Relaxed structures from a DFT study of a Si vacancy near the interface of HfO2/SiO2 on Si(110)

They can include metastable forms and reference structures, such as a clean host or a free molecule. Learned potentials proposed many of the starting structures, and made any amorphous part.

A periodic cell (H4Hf34O130Si121, charge -1, net moment 1 μB), relaxed in HSE06:
289
Lattice="10.8885 0 0 0 11.549 0 -0.6497 0.8591 35.8661" pbc="T T T"
Si 1.471 4.665 0.197
Si 0.84 7.263 0.24
Si 2.615 9.974 0.2
Si 7.992 5.992 0.302
Si 6.716 7.99 0.282
Si 2.551 2.452 0.424
Si 6.744 3.978 0.361
Si 7.906 10.063 0.361
Si 1.259 0.403 0.526
Si 6.523 0.417 0.537
Si 8.133 2.088 0.53
Si 0.021 4.185 2.24
Si 10.594 7.858 2.222
Si 5.318 7.951 2.211
Si 3.915 9.85 2.206
Si 5.361 4.083 2.307
Si 9.286 5.914 2.311
Si 3.993 5.996 2.317
Si 9.341 9.889 2.262
Si 10.771 0.232 2.403
Si 5.165 0.279 2.388
Si 3.889 2.248 2.355
Si 9.557 2.238 2.363
Si 1.158 7.916 4.123
Si 6.664 0.258 4.207
Si 8.053 2.178 4.205
Si 2.574 6.02 4.205
Si 7.975 6.003 4.23
Si 6.638 7.938 4.177
Si 2.55 9.826 4.151
Si 8.002 9.863 4.202
Si 1.247 0.231 4.267
Si 2.529 2.214 4.261
Si 1.175 4.132 4.27
Si 6.661 4.078 4.256
Si 5.285 0.241 6.112
Si 10.733 0.228 6.137
Si 3.918 2.163 6.149
Si 5.268 4.083 6.142
Si 3.917 6.018 6.145
Si 9.357 6.019 6.131
Si 5.279 7.933 6.096
Si 10.737 7.931 6.098
Si 3.927 9.85 6.087
Si 9.363 9.853 6.133
Si 9.378 2.163 6.162
Si 10.724 4.102 6.2
Si 1.226 0.222 8.014
Si 6.624 0.234 8.042
Si 7.984 6.016 8.032
Si 1.225 7.935 8.024
Si 6.609 7.926 8.027
Si 2.586 9.854 8.038
Si 2.567 2.159 8.068
Si 7.997 2.158 8.083
Si 1.206 4.08 8.126
Si 6.634 4.08 8.055
Si 2.575 5.996 8.094
Si 7.975 9.844 8.051
Si 9.411 6.023 9.893
Si -0.14 7.946 9.939
Si 5.244 7.913 9.949
Si 10.697 11.756 9.854
Si 9.399 2.147 9.997
Si 3.888 2.164 10.015
Si 5.304 4.055 10
Si 3.911 5.96 10.049
Si 9.35 9.844 9.961
Si 3.905 9.853 10.011
Si 5.262 11.78 9.956
Si -0.166 4.096 10.056
Si 1.117 11.759 11.743
Si 2.367 2.193 11.848
Si 6.851 4.043 11.797
Si 8.084 6.019 11.784
Si 6.699 7.9 11.776
Si 6.661 11.79 11.831
Si 1.236 7.892 11.855
Si 8.027 9.846 11.92
Si 2.514 9.868 11.949
Si 8.101 2.075 11.964
Si 2.536 5.962 11.996
Si 1.02 4.09 12.117
Si 5.372 4.12 13.525
Si 5.15 0.448 13.587
Si 3.837 2.362 13.594
Si 5.376 8.022 13.672
Si 4.088 9.938 13.724
Si -0.141 11.724 13.69
Si 4.063 6.021 13.802
Si 9.276 6.01 13.786
Si -0.089 7.801 13.759
Si 9.473 9.703 13.821
Si 9.21 1.908 14.096
Si 10.432 4.001 14.132
O 1.216 11.862 14.673
H 5.88 0.684 14.835
H 8.294 6.227 14.885
O 6.33 8.352 14.971
O 3.299 2.798 15.127
O 5.637 3.976 15.196
O 0.816 7.814 15.169
O 3.514 5.492 15.3
O 8.733 9.35 15.262
O 8.245 1.485 15.399
O 3.834 9.728 15.354
O 0.223 4.228 15.651
Si 4.115 4.047 15.841
Si 7.263 9.243 15.93
O 6.843 10.803 16.124
Si 1.237 11.533 16.239
O 0.412 10.152 16.386
Si 7.619 0.597 16.625
Si 0.906 8.622 16.551
Si 3.427 9.906 16.881
O 2.677 11.343 16.934
O 0.5 1.145 17.02
Si -0.153 4.493 17.185
O 2.402 8.673 17.168
O 4.054 3.926 17.433
O 9.378 5.37 17.356
O 7.187 8.505 17.353
O 6.542 1.43 17.531
O 8.788 11.662 17.642
O -0.058 8.019 17.672
O 10.409 3.16 18.034
O 1.031 5.25 17.99
O 4.505 9.907 18.09
Si 0.475 1.929 18.403
Si 8.632 5.754 18.711
O 7.043 5.892 18.651
O 1.93 2.317 19.012
Si 6.521 1.808 19.113
O 8.979 7.329 19.155
Hf 6.852 7.944 19.178
Si 10.479 8 19.224
Hf 3.654 3.715 19.344
O 7.309 3.173 19.354
Hf 9.124 11.135 19.491
O -0.105 1.015 19.645
Si 1.233 5.535 19.592
Si 4.225 9.482 19.65
O 4.774 7.907 19.671
O 5.015 2.06 19.755
O 2.817 5.557 19.82
O 7.725 9.625 19.884
O 7.27 0.618 19.971
O 0.581 6.98 19.979
O 10.379 9.437 19.959
O 8.985 4.994 20.096
O 2.741 9.804 20.141
O 0.558 4.372 20.479
O 5.012 4.793 20.508
Hf 6.986 4.559 20.732
O 5.247 10.129 20.716
O 6.698 6.731 21.024
Hf 1.614 1.459 21.075
O 3.003 2.944 21.131
Hf 4.495 6.65 21.437
O 9.038 11.286 21.529
Hf 6.918 10.764 21.599
O 3.174 12.029 21.809
Hf 10.088 4.668 21.932
Hf 4.588 2.105 21.993
O 3.091 7.967 22.028
O 0.725 11.196 21.985
O 6.385 3.067 22.069
O 9.541 7.445 22.108
Hf 9.994 9.431 22.23
Hf 2.487 9.994 22.151
O 8.066 5.031 22.526
O 7.796 9.213 22.604
O 5.655 11.999 22.624
O 9.446 2.888 22.71
O 1.011 2.154 22.824
O 3.401 5.579 22.802
Hf 7.732 7.124 22.826
O 0.948 8.778 22.941
O 0.518 5.548 22.995
O 5.607 7.399 23.123
Hf 10.142 0.877 23.242
Hf 1.78 6.975 23.459
O 3.748 2.893 23.728
Hf 7.574 2.9 23.757
O 3.775 10.002 23.778
O 8.231 0.974 23.88
O 9.804 10.492 23.886
O 5.966 4.678 24.473
Hf 4.003 4.846 24.552
O 6.269 10.111 24.626
Hf 4.958 11.662 24.578
Hf 1.909 2.291 24.747
Hf 4.877 8.479 24.657
O 6.043 1.859 24.791
O 8.336 6.69 24.761
O 3.331 7.101 24.837
O 0.201 1.131 25.009
O 3.121 0.76 25.255
O 2.093 4.272 25.293
O 0.701 6.8 25.366
Hf 8.271 10.513 25.392
O 7.938 3.507 25.654
Hf 7.147 5.434 26.034
O 5.861 7.074 26.021
O 9.659 9.159 25.959
Hf 9.804 7.298 26.13
O 8.917 11.975 26.465
O 4.519 9.218 26.635
O 5.243 11.794 26.633
Hf 6.405 2.34 26.737
O 3.892 5.424 26.679
Hf 1.753 5.687 26.832
O 1.593 2.026 26.875
O 7.354 9.843 27.057
Hf -0.088 12.016 27.056
O 4.387 2.568 27.197
O 8.578 6.132 27.347
Hf 3.247 0.784 27.417
O 6.222 4.263 27.419
O 1.738 10.805 27.439
Hf 4.485 7.334 27.513
O 0.137 4.682 27.565
O 2.469 7.542 27.654
Hf 5.74 10.209 27.947
O -0.104 7.403 27.991
Hf 4.389 4.189 28.441
Hf 1.136 9 28.371
O 6.794 1.596 28.486
O -0.419 1.714 28.469
O 2.447 4.552 28.49
O 10.37 10.374 28.501
Hf 1.017 3.035 28.673
Hf 9.752 5.687 29.028
O 5.422 8.492 28.97
O 4.281 11.428 29.01
O 4.929 6.052 29.064
O 2.631 1.835 29.24
O 8.01 11.264 29.611
O 8.222 4.64 29.748
Si 9.463 10.589 29.841
Si 7.294 1.131 29.938
O 0.13 4.299 30.095
O 1.7 8.807 30.192
O 4.673 3.291 30.322
O 9.117 9.167 30.419
Hf 4.098 1.153 30.578
O 8.321 2.177 30.571
O 9.705 6.774 30.669
Hf 5.413 7.208 30.695
O 6.022 0.887 30.889
O -0.522 11.435 30.858
Si 8.149 3.712 31.061
O 7.236 7.544 31.276
Si 8.806 7.917 31.376
O 4.01 8.348 31.392
O 0.389 2.232 31.548
Si 2.423 8.399 31.616
Si 0.017 3.808 31.657
Si 5.187 4.027 31.731
O 4.857 5.577 31.719
O 6.778 3.848 31.881
Si -0.257 0.843 32.11
O 9.372 4.009 32.093
O 3.262 11.794 32.074
O 1.917 6.97 32.161
O 1.113 4.527 32.562
O 2.078 9.505 32.721
O 4.423 3.09 32.821
O 9.26 1.09 32.92
O 9.132 8.406 32.9
Si 2.294 11.046 33.13
O 0.836 11.728 33.07
Si 1.19 6.009 33.24
O -0.347 6.451 33.403
Si 9.664 7.554 34.2
Si 8.973 1.176 34.507
Si 4.367 3.069 34.459
O 1.851 5.952 34.704
O 2.809 11.108 34.669
O 8.143 2.508 34.919
O 2.837 3.061 34.934
O 5.122 4.426 34.944
O 8.359 6.845 34.873
O 8.223 11.346 34.94
O 5.09 1.72 34.998
H 5.157 8.842 34.964
O -0.473 1.314 35.173
H -0.401 5.028 35.357
O 1.245 9.376 35.822

A periodic cell (H4Hf34O130Si121, charge -2), relaxed in HSE06:
289
Lattice="10.8885 0 0 0 11.549 0 -0.6497 0.8591 35.8661" pbc="T T T"
Si 1.539 4.763 0.226
Si 0.823 7.266 0.235
Si 2.611 9.97 0.217
Si 7.991 5.984 0.299
Si 6.706 7.975 0.307
Si 2.553 2.486 0.433
Si 6.732 3.976 0.387
Si 7.906 10.049 0.373
Si 1.274 0.418 0.537
Si 6.532 0.409 0.549
Si 8.133 2.092 0.545
Si 3.794 5.932 2.047
Si 0.045 4.204 2.243
Si 5.258 7.836 2.205
Si 10.597 7.861 2.227
Si 3.938 9.805 2.202
Si 5.326 4.139 2.317
Si 9.292 5.915 2.309
Si 9.343 9.89 2.272
Si 10.773 0.236 2.404
Si 5.158 0.26 2.387
Si 3.911 2.25 2.352
Si 9.575 2.252 2.363
Si 2.64 6.002 4.136
Si 1.185 7.88 4.113
Si 6.621 7.92 4.145
Si 2.553 9.809 4.136
Si 6.671 0.252 4.198
Si 2.534 2.212 4.249
Si 8.06 2.179 4.199
Si 6.66 4.069 4.232
Si 7.973 5.996 4.226
Si 7.988 9.844 4.201
Si 1.261 0.224 4.261
Si 1.2 4.148 4.273
Si 5.288 0.236 6.101
Si 10.739 0.216 6.127
Si 3.926 2.162 6.137
Si 5.278 4.082 6.129
Si 3.914 6.009 6.118
Si 9.366 6.011 6.12
Si 5.285 7.918 6.083
Si 10.751 7.917 6.082
Si 3.935 9.839 6.072
Si 9.371 9.838 6.118
Si 9.389 2.154 6.153
Si 10.735 4.095 6.192
Si 1.234 0.214 8.005
Si 6.632 0.225 8.029
Si 6.641 4.073 8.044
Si 7.993 6.009 8.022
Si 1.233 7.926 8.013
Si 6.614 7.917 8.014
Si 2.594 9.846 8.025
Si 7.984 9.834 8.039
Si 2.574 2.154 8.057
Si 8.005 2.15 8.073
Si 1.214 4.077 8.12
Si 2.588 5.99 8.077
Si 10.705 11.749 9.846
Si 9.417 6.016 9.885
Si -0.131 7.938 9.929
Si 5.251 7.905 9.941
Si 5.269 11.772 9.945
Si 9.406 2.14 9.988
Si 3.895 2.158 10.005
Si 5.311 4.049 9.991
Si -0.158 4.09 10.049
Si 3.915 5.953 10.039
Si 3.912 9.845 10
Si 9.358 9.836 9.951
Si 1.124 11.753 11.737
Si 2.377 2.187 11.844
Si 6.854 4.038 11.792
Si 8.09 6.013 11.777
Si 1.242 7.885 11.849
Si 6.703 7.894 11.771
Si 6.666 11.783 11.822
Si 8.032 9.84 11.91
Si 2.52 9.861 11.94
Si 8.106 2.069 11.956
Si 2.544 5.956 11.992
Si 1.028 4.083 12.111
Si 5.38 4.114 13.524
Si 5.158 0.441 13.581
Si 3.844 2.355 13.592
Si 5.38 8.016 13.667
Si 4.09 9.932 13.716
Si -0.139 11.717 13.682
Si 4.066 6.013 13.799
Si 9.283 6.003 13.779
Si -0.085 7.797 13.751
Si 9.474 9.698 13.811
Si 9.214 1.904 14.087
Si 10.439 3.995 14.122
O 1.214 11.851 14.677
H 5.885 0.672 14.831
H 8.307 6.22 14.885
O 6.326 8.348 14.977
O 3.307 2.788 15.132
O 5.644 3.971 15.2
O 0.813 7.818 15.171
O 3.519 5.487 15.304
O 8.733 9.351 15.261
O 8.251 1.482 15.401
O 3.832 9.73 15.352
O 0.222 4.221 15.653
Si 4.121 4.042 15.837
Si 7.265 9.241 15.924
O 6.844 10.799 16.136
Si 1.235 11.53 16.241
O 0.407 10.152 16.407
Si 7.62 0.598 16.62
Si 0.905 8.621 16.552
Si 3.426 9.905 16.876
O 2.674 11.341 16.941
O 0.501 1.146 17.023
Si -0.157 4.489 17.183
O 2.402 8.672 17.17
O 4.058 3.924 17.434
O 9.375 5.368 17.359
O 7.191 8.504 17.353
O 6.544 1.431 17.533
O 8.786 11.666 17.648
O -0.054 8.012 17.677
O 10.405 3.16 18.04
O 1.026 5.245 17.994
O 4.503 9.905 18.089
Si 0.473 1.93 18.404
Si 8.63 5.754 18.713
O 7.041 5.892 18.656
O 1.927 2.32 19.015
Si 6.52 1.809 19.113
O 8.976 7.33 19.157
Hf 6.851 7.947 19.173
Si 10.478 7.998 19.226
Hf 3.653 3.715 19.339
O 7.307 3.174 19.358
Hf 9.123 11.136 19.49
O -0.106 1.016 19.648
Si 1.228 5.53 19.594
Si 4.222 9.484 19.648
O 4.771 7.909 19.674
O 5.014 2.061 19.756
O 2.812 5.555 19.822
O 7.723 9.626 19.886
O 7.269 0.62 19.974
O 0.573 6.974 19.986
O 10.377 9.435 19.963
O 8.982 4.997 20.099
O 2.739 9.805 20.142
O 0.555 4.367 20.485
O 5.008 4.797 20.508
Hf 6.982 4.563 20.732
O 5.244 10.133 20.715
O 6.694 6.732 21.027
Hf 1.61 1.465 21.077
O 3.001 2.946 21.133
Hf 4.492 6.653 21.439
O 9.036 11.288 21.531
Hf 6.914 10.768 21.599
O 3.169 12.032 21.809
Hf 10.084 4.673 21.934
Hf 4.584 2.108 21.997
O 3.086 7.969 22.027
O 0.722 11.199 21.988
O 6.379 3.071 22.071
O 9.537 7.448 22.113
Hf 9.989 9.435 22.232
Hf 2.484 9.998 22.151
O 8.061 5.033 22.528
O 7.792 9.217 22.605
O 5.65 12.001 22.626
O 9.444 2.894 22.713
O 1.008 2.156 22.829
O 3.397 5.582 22.806
Hf 7.726 7.128 22.828
O 0.944 8.782 22.943
O 0.516 5.552 22.994
O 5.602 7.406 23.123
Hf 10.137 0.881 23.245
Hf 1.777 6.979 23.461
O 3.743 2.896 23.732
Hf 7.568 2.906 23.759
O 3.771 10.007 23.778
O 8.227 0.981 23.877
O 9.799 10.496 23.888
O 5.958 4.681 24.474
Hf 3.995 4.849 24.558
O 6.266 10.115 24.626
Hf 4.955 11.667 24.584
Hf 4.873 8.485 24.661
O 6.038 1.863 24.79
Hf 1.904 2.292 24.757
O 8.329 6.691 24.76
O 3.327 7.11 24.835
O 0.195 1.135 25.013
O 3.118 0.762 25.261
O 2.084 4.274 25.295
O 0.696 6.799 25.364
Hf 8.266 10.512 25.398
O 7.93 3.512 25.655
Hf 7.138 5.438 26.038
O 5.853 7.079 26.021
O 9.652 9.155 25.957
Hf 9.8 7.294 26.132
O 8.912 11.976 26.463
O 4.514 9.227 26.634
O 5.245 11.802 26.636
Hf 6.394 2.345 26.74
O 3.882 5.428 26.679
Hf 1.743 5.687 26.841
O 1.587 2.029 26.883
O 7.346 9.841 27.057
Hf -0.093 12.024 27.062
O 4.377 2.574 27.198
O 8.57 6.133 27.345
Hf 3.241 0.788 27.429
O 6.211 4.269 27.42
O 1.731 10.812 27.439
Hf 4.473 7.34 27.514
O 0.132 4.68 27.569
O 2.459 7.546 27.652
O -0.109 7.401 27.986
Hf 5.735 10.212 27.957
Hf 1.122 9.006 28.371
O 6.792 1.615 28.49
O -0.432 1.725 28.468
Hf 4.383 4.191 28.452
O 2.441 4.55 28.493
O 10.36 10.385 28.499
Hf 1.008 3.038 28.696
Hf 9.74 5.687 29.038
O 5.41 8.495 28.966
O 4.278 11.436 29.012
O 4.915 6.057 29.062
O 2.622 1.833 29.247
O 7.994 11.266 29.597
O 8.214 4.63 29.741
Si 9.449 10.596 29.842
Si 7.287 1.135 29.94
O 0.125 4.314 30.102
O 1.69 8.823 30.184
O 4.662 3.295 30.326
O 9.107 9.17 30.409
Hf 4.09 1.156 30.597
O 8.316 2.176 30.577
O 9.683 6.782 30.66
Hf 5.393 7.207 30.704
O 6.016 0.887 30.887
O -0.545 11.453 30.854
Si 8.142 3.713 31.064
O 7.218 7.55 31.25
Si 8.788 7.926 31.377
O 3.996 8.363 31.378
O 0.375 2.245 31.537
Si 2.408 8.403 31.613
Si 0.01 3.823 31.671
Si 5.176 4.025 31.746
O 4.842 5.575 31.72
O 6.769 3.854 31.874
Si -0.269 0.855 32.115
O 9.36 4.021 32.091
O 1.907 6.965 32.124
O 3.261 11.779 32.074
O 1.101 4.543 32.572
O 2.06 9.505 32.717
O 4.421 3.076 32.825
O 9.256 1.101 32.931
O 9.095 8.415 32.893
O 0.837 11.735 33.049
Si 2.287 11.042 33.142
Si 1.185 6.034 33.246
O -0.345 6.499 33.386
Si 9.647 7.579 34.21
Si 8.978 1.174 34.53
Si 4.372 3.063 34.476
O 1.888 6 34.681
O 2.8 11.108 34.672
O 8.152 2.508 34.933
O 2.84 3.061 34.935
O 5.138 4.418 34.939
O 8.348 6.832 34.856
O 8.226 11.343 34.948
O 5.098 1.713 35.002
H 5.18 8.834 34.961
O -0.457 1.303 35.17
H -0.327 5.094 35.373
O 1.218 9.391 35.803

A periodic cell (H4Hf34O130Si121, charge -2), relaxed in HSE06:
289
Lattice="10.8885 0 0 0 11.549 0 -0.6497 0.8591 35.8661" pbc="T T T"
Si 10.672 8.464 0.026
Si 8.363 9.822 0.206
Si 2.465 10.219 0.19
Si 2.546 4.934 0.301
Si 6.867 7.927 0.287
Si 6.668 0.156 0.409
Si 6.759 3.871 0.439
H 1.273 5.672 0.438
Si 8.021 5.865 0.364
Si 2.662 2.53 0.463
Si 1.226 0.65 0.579
Si 8.107 1.989 0.579
Si 3.938 5.808 2.124
Si 5.267 7.844 2.082
Si 3.845 9.759 2.129
Si 0.027 3.974 2.21
Si 5.217 0.137 2.261
Si 9.366 5.788 2.323
Si 10.527 7.84 2.291
Si 10.742 0.201 2.442
Si 3.959 2.13 2.384
Si 5.395 3.986 2.371
Si 9.293 9.856 2.375
Si 9.474 2.157 2.451
Si 2.571 5.903 4.113
Si 1.184 7.828 4.089
Si 6.583 7.856 4.101
Si 2.548 9.752 4.127
Si 6.561 0.183 4.209
Si 1.155 4.024 4.238
Si 7.988 5.942 4.2
Si 7.906 9.825 4.249
Si 1.254 0.162 4.271
Si 2.547 2.131 4.266
Si 7.98 2.073 4.257
Si 6.678 4.017 4.302
Si 10.711 0.148 6.126
Si 5.228 0.174 6.124
Si 3.886 5.944 6.09
Si 9.352 5.953 6.113
Si 5.261 7.852 6.056
Si 10.735 7.858 6.065
Si 3.905 9.771 6.077
Si 9.334 9.771 6.127
Si 3.897 2.107 6.173
Si 9.361 2.083 6.167
Si 5.252 4.025 6.156
Si 10.715 4.026 6.183
Si 7.979 5.957 8.019
Si 1.196 7.874 8.01
Si 6.592 7.858 7.997
Si 2.563 9.785 8.027
Si 1.205 11.704 8.006
Si 6.611 11.715 8.027
Si 2.533 2.105 8.076
Si 7.982 2.093 8.085
Si 1.175 4.025 8.124
Si 6.625 4.023 8.059
Si 2.55 5.936 8.054
Si 7.965 9.774 8.052
Si 10.679 11.7 9.849
Si 9.391 5.973 9.89
Si -0.158 7.893 9.933
Si 5.229 7.857 9.926
Si 5.247 11.725 9.943
Si 3.871 2.111 10.011
Si 9.385 2.095 9.995
Si 5.287 4.004 9.995
Si 3.889 5.907 10.016
Si 3.889 9.798 9.996
Si 9.331 9.789 9.965
Si 10.704 4.048 10.056
Si 1.102 11.715 11.735
Si 2.356 2.15 11.849
Si 6.833 4.001 11.793
Si 8.066 5.978 11.781
Si 1.219 7.847 11.85
Si 6.677 7.855 11.764
Si 6.643 11.746 11.822
Si 2.496 9.822 11.936
Si 8.005 9.801 11.919
Si 8.083 2.032 11.958
Si 2.525 5.92 11.977
Si 1.01 4.049 12.112
Si 5.36 4.082 13.523
Si 5.134 0.409 13.578
Si 3.822 2.324 13.597
Si 5.36 7.99 13.662
Si 4.066 9.901 13.71
Si -0.161 11.694 13.679
Si 4.05 5.984 13.787
Si 9.263 5.978 13.78
Si -0.104 7.774 13.755
Si 9.453 9.673 13.812
Si 9.196 1.884 14.083
Si 10.426 3.974 14.122
O 1.193 11.842 14.672
H 5.861 0.628 14.83
H 8.289 6.188 14.889
O 6.313 8.339 14.965
O 3.289 2.76 15.139
O 5.624 3.948 15.2
O 0.792 7.807 15.177
O 3.494 5.46 15.29
O 8.722 9.332 15.268
O 3.814 9.704 15.349
O 8.231 1.47 15.397
O 0.208 4.21 15.653
Si 4.1 4.021 15.833
Si 7.248 9.227 15.919
O 6.833 10.786 16.142
Si 1.222 11.527 16.236
O 0.392 10.15 16.407
Si 7.605 0.589 16.62
Si 0.887 8.618 16.553
Si 3.41 9.897 16.871
O 2.665 11.336 16.927
O 0.497 1.146 17.024
Si -0.166 4.489 17.181
O 2.383 8.669 17.174
O 7.168 8.489 17.346
O 4.04 3.919 17.431
O 9.367 5.371 17.358
O 6.53 1.427 17.531
O 8.776 11.669 17.647
O -0.072 8.016 17.681
O 10.399 3.162 18.042
O 1.015 5.251 17.99
O 4.489 9.906 18.083
Si 0.47 1.933 18.402
Si 8.622 5.761 18.71
O 7.033 5.895 18.658
O 1.923 2.327 19.016
Si 6.511 1.818 19.108
O 8.965 7.337 19.161
Hf 6.843 7.954 19.171
Si 10.466 8.006 19.231
O 7.295 3.185 19.348
Hf 3.645 3.726 19.337
Hf 9.118 11.147 19.49
O -0.109 1.022 19.649
Si 1.221 5.539 19.588
Si 4.211 9.497 19.644
O 4.764 7.923 19.677
O 5.007 2.072 19.757
O 2.805 5.567 19.813
O 7.711 9.639 19.875
O 7.263 0.634 19.972
O 0.564 6.98 19.986
O 10.368 9.445 19.965
O 8.979 5.003 20.096
O 2.728 9.819 20.141
O 0.553 4.374 20.483
O 5.002 4.807 20.508
Hf 6.977 4.573 20.726
O 5.231 10.154 20.709
O 6.686 6.74 21.022
Hf 1.604 1.482 21.08
O 2.995 2.963 21.134
Hf 4.488 6.667 21.434
O 9.026 11.305 21.531
Hf 6.904 10.782 21.59
O 3.165 12.049 21.805
Hf 10.082 4.686 21.93
Hf 4.581 2.124 21.991
O 3.085 7.988 22.028
O 0.715 11.217 21.993
O 6.378 3.085 22.069
O 9.535 7.471 22.107
Hf 9.983 9.457 22.233
Hf 2.481 10.015 22.15
O 8.061 5.048 22.524
O 7.781 9.232 22.591
O 5.651 12.021 22.627
O 9.444 2.907 22.708
O 1.01 2.172 22.838
O 3.393 5.599 22.801
Hf 7.723 7.147 22.816
O 0.94 8.801 22.944
O 0.511 5.572 22.99
O 5.599 7.426 23.115
Hf 10.139 0.9 23.256
Hf 1.776 6.997 23.458
O 3.748 2.915 23.73
Hf 7.57 2.93 23.757
O 3.773 10.034 23.773
O 8.234 1.007 23.898
O 9.787 10.516 23.891
O 5.965 4.709 24.465
Hf 4.002 4.87 24.549
Hf 4.875 8.51 24.65
O 6.27 10.144 24.636
Hf 4.953 11.695 24.586
O 8.329 6.729 24.747
O 6.045 1.888 24.799
Hf 1.904 2.317 24.764
O 3.332 7.132 24.83
O 0.198 1.163 25.026
O 3.118 0.796 25.269
O 2.09 4.301 25.284
O 0.701 6.827 25.359
Hf 8.266 10.558 25.419
O 7.939 3.545 25.649
Hf 7.142 5.473 26.027
O 5.858 7.114 26.017
O 9.653 9.204 25.972
Hf 9.804 7.339 26.111
O 8.921 12.023 26.481
O 4.502 9.255 26.619
O 5.235 11.83 26.635
Hf 6.417 2.374 26.743
O 3.897 5.45 26.67
Hf 1.751 5.697 26.828
O 1.596 2.074 26.907
O 7.347 9.896 27.085
Hf -0.086 12.082 27.081
O 4.403 2.603 27.211
O 8.579 6.178 27.315
Hf 3.249 0.836 27.441
O 6.233 4.301 27.423
O 1.739 10.856 27.431
Hf 4.462 7.369 27.502
O 0.144 4.713 27.57
O 2.45 7.563 27.641
Hf 5.709 10.247 27.946
O -0.124 7.463 27.974
Hf 1.132 9.056 28.347
O 6.835 1.605 28.473
O -0.427 1.793 28.479
Hf 4.403 4.228 28.451
O 2.459 4.568 28.479
O -0.502 10.437 28.531
Hf 1.027 3.075 28.761
Hf 9.765 5.752 28.996
O 5.36 8.539 28.962
O 4.299 11.484 29.023
O 4.909 6.101 29.063
O 2.649 1.874 29.266
O 8.247 4.69 29.709
O 8.065 11.312 29.667
Si 7.337 1.181 29.94
Si 9.528 10.672 29.904
O 0.212 4.489 30.096
O 1.73 8.918 30.151
O 4.7 3.351 30.328
O 8.348 2.257 30.549
Hf 4.141 1.214 30.61
O 9.713 6.823 30.638
O 9.251 9.27 30.563
Hf 5.381 7.265 30.697
O 6.063 0.95 30.887
O -0.452 11.593 30.85
Si 8.181 3.79 31.042
O 7.231 7.643 31.126
O 0.48 2.421 31.42
Si 8.806 7.944 31.355
O 3.997 8.423 31.413
Si 2.407 8.524 31.601
Si 0.071 3.992 31.652
O 4.865 5.625 31.73
Si 5.215 4.075 31.754
O 6.814 3.932 31.864
Si -0.171 1.049 32.064
O 9.411 4.139 32.051
O 1.836 7.108 32.111
O 3.344 11.842 32.104
O 1.114 4.685 32.635
O 2.032 9.637 32.685
O 4.472 3.099 32.818
O 9.38 1.405 32.87
O 9.067 8.221 32.91
O 0.921 11.957 33.027
Si 2.311 11.156 33.148
Si 1.33 6.161 33.318
O -0.108 6.59 33.852
Si 9.603 7.603 34.326
Si 9.024 1.392 34.456
Si 4.438 2.989 34.475
O 2.351 6.098 34.565
O 2.769 11.169 34.696
O 8.248 11.558 34.723
O 5.178 1.627 34.922
O 8.189 2.691 34.933
O 8.409 6.682 34.937
H 5.397 8.774 34.899
O 2.9 2.98 34.954
O 5.155 4.355 34.986
O -0.438 1.498 35.168
O 0.636 10.018 35.639
